Calculated properties

[HSE06 on r2SCAN geometries] amorphous Ga-Zn-O with Ga:Zn = 2:1, O atom (bonded to 2 Ga and 1 Zn at 1.82 to 2.00 Å), sample 2, generated by quenching, no defect introduced (remark: such values missed their lab check; a learned potential made the glass): quadrupole coupling C_Q of ¹⁷O = 5.55 MHz
[r2SCAN] underdense amorphous InGaZnO4 of density 5.53 g/cm³, O atom (bonded to 2 In and 1 Ga; 2.84 Å from the defect) at interstitial H (charge -1; as H on metal; nearest metals In at 1.9 Å, In at 2.0 Å, In at 3.6 Å, In at 3.7 Å and In at 3.7 Å) (remark: such values missed their lab check; a learned potential made the glass; usually not the lowest form at this charge): quadrupole coupling C_Q of ¹⁷O = 4.89 MHz, field-gradient asymmetry η = 0.28
[r2SCAN] non-crystalline In–Ga–Zn oxide with [In]:[Ga]:[Zn] = 1:2:1, O atom (neighbours Ga at 1.85 Å (which has 3 O), In at 2.10 Å (5 O), In at 2.22 Å (6 O); 2.73 Å from the defect) at an O vacancy holding one H (charge +1; as H on metal; the missing O was bonded to 1 In, 1 Ga and 1 Zn; nearest metals Ga at 1.7 Å, Zn at 1.9 Å, In at 2.9 Å, Zn at 3.5 Å and Ga at 3.5 Å) (remark: such values missed their lab check; a learned potential made the glass; includes a lasting rearrangement of the glass): quadrupole coupling C_Q of ¹⁷O = 3.92 MHz, field-gradient asymmetry η = 0.57
[LAK on r2SCAN geometries] amorphous In-Zn oxide (In:Zn = 5:1), O atom (bonded to 5 In; 3.96 Å from the defect) at interstitial H (charge +1; as a hydroxyl; nearest metals In at 2.6 Å, In at 2.7 Å, In at 2.7 Å, In at 2.8 Å and In at 3.0 Å) (remark: such values missed their lab check; a learned potential made the glass): quadrupole coupling C_Q of ¹⁷O = -1.83 MHz
[r2SCAN with semicore states] amorphous In2O3, O atom (bonded to 4 In at 2.14 to 2.32 Å), sample 2, generated by quenching, no defect introduced (remark: such values missed their lab check; a learned potential made the glass; the sign means little, as η is near 1): quadrupole coupling C_Q of ¹⁷O = -1.54 MHz
[HSE06 on r2SCAN geometries] amorphous In-Ga oxide (In:Ga = 2:1), O atom (bonded to 3 In and 1 Ga; 3.95 Å from the defect) at an O vacancy (charge +2; the missing O was bonded to 2 In and 2 Ga; nearest metals Ga at 2.2 Å, In at 2.6 Å, In at 2.7 Å, Ga at 2.7 Å and Ga at 3.4 Å) (remark: such values missed their lab check; a learned potential made the glass): quadrupole coupling C_Q of ¹⁷O = -2.75 MHz
[r2SCAN with semicore states] non-crystalline In–Ga–Zn oxide with [In]:[Ga]:[Zn] = 1:3:2, O atom (bonded to 2 Ga and 1 Zn at 1.85 to 1.88 Å), sample 2, generated by quenching, no defect introduced (remark: such values missed their lab check; a learned potential made the glass): quadrupole coupling C_Q of ¹⁷O = 5.29 MHz
[LAK on r2SCAN geometries] non-crystalline In–Ga–Zn oxide with [In]:[Ga]:[Zn] = 4:2:3, O atom (bonded to 2 In and 1 Zn; to 3 In and 1 Zn without the defect; 2.57 Å from the defect) at an O vacancy holding one H (charge -1; as H on metal; the missing O was bonded to 1 In, 1 Ga and 2 Zn; nearest metals Ga at 1.7 Å, Zn at 2.1 Å, In at 2.5 Å, Zn at 2.9 Å and Zn at 3.5 Å) (remark: such values missed their lab check; a learned potential made the glass; it may ionize in a larger cell; metals trap two of the electrons, and in HSE06 such forms are almost never as stable as charge +1): quadrupole coupling C_Q of ¹⁷O = 4.13 MHz